Q: What does HSE06 give for Ca2HgC3N6 (space group C2/m) (on the lattice of Cd2HgC3N6)?
A: The calculated E<sub>g</sub> is 2.93 eV.

Q: What does r2SCAN give for Mn5Ga2C3 (space group R-3m) (on the lattice of Ti5Ga2C3)?
A: The near-Fermi-level density of states (DOS, window half-width ≈ 0.2 eV) is 0.450 states/eV per atom, the spin polarization ratio near the Fermi energy is 10.06 % and the largest single-site spin moment (m<sub>max</sub>) is 3.046 Bohr magnetons.

Task: estimate the r2SCAN result for HfTiAu2 (space group C2/m) (+1.2% uniaxial strain along [100]).
Answer: near-Fermi-level density of states (DOS, window half-width ≈ 0.2 eV) 0.472 states/eV per atom, spin polarization ratio near the Fermi energy 17.62 %, largest single-site spin moment (m<sub>max</sub>) 1.229 Bohr magnetons, E(ε) − E(0) 1.408 meV/atom and longitudinal stress in uniaxial tension (+) or compression (−) 2.095 GPa

Task: estimate the r2SCAN result for PdAgZnAl (space group P4<sub>2</sub>/mmc, #131).
Answer: crystal density 8.584 g/cc and mean nearest-neighbor separation 2.684 Å

Task: estimate the PET-OMat-S (machine-learned potential) result for HfZr<sub>2</sub>PdNi<sub>3</sub>Sb<sub>4</sub> (space group Pm, #6) (+1.6% (001) biaxial strain, out-of-plane dimension fixed).
Answer: E(ε) − E(0) 6.553 meV/atom and half-trace of the in-plane stress tensor (compression negative) 3.206 GPa

Task: estimate the PBEsol result for Fe<sub>4</sub>Co<sub>2</sub>PdNi (space group P4mm, #99) (-1% [110] uniaxial strain).
Answer: calculated E<sub>g</sub> 0.00 eV

Task: estimate the r2SCAN result for Ni<sub>2</sub>GeSi (space group Pmc2<sub>1</sub>, #26) (uniaxially strained by +1.6% along [100], zero transverse strain).
Answer: mean nearest-neighbor separation 2.299 Å, shortest Ni nearest-neighbour distance 2.275 Å and first-shell Ni bond distance (max.) 2.772 Å

Q: What does LDA give for La<sub>2</sub>Rh<sub>4</sub>NiAs<sub>3</sub> (space group P-4m2, #115) (remark: doubtful: it includes the strain energy of another functional's geometry)?
A: The ΔE<sub>f</sub> is -0.87 eV per atom.

Q: What does GW (G0W0 from r²SCAN) give for MgZnGa2Al2O8 (space group Imm2) (-0.5% biaxial strain in the (001) plane)?
A: The strong-absorption onset (α = 10 μm⁻¹) is 6.888 eV, the reflectivity R(λ = 589 nm) is 6.978 %, the refractive index at 589 nm is 1.718, the k (589 nm) is 0.000, the refractive index at 193 nm is 1.993 and the k (193 nm) is 0.087.

Task: estimate the r2SCAN result for V<sub>2</sub>Co (space group P-3m1, #164) (remark: doubtful).
Answer: V/N 12.3 Å³/atom

Q: What does N12-SX give for Tl<sub>3</sub>AgH<sub>4</sub> (space group Imm2, #44)?
A: The calculated E<sub>g</sub> is 0.34 eV.

Q: What does HSE06+D3 give for C<sub>2</sub>H<sub>10</sub>N<sub>2</sub>OSe<sub>3</sub>W (space group P2<sub>1</sub>/c, #14) (with the lattice vectors of C<sub>2</sub>H<sub>10</sub>N<sub>2</sub>OS<sub>3</sub>W)?
A: The calculated minimum direct band gap is 2.784 eV.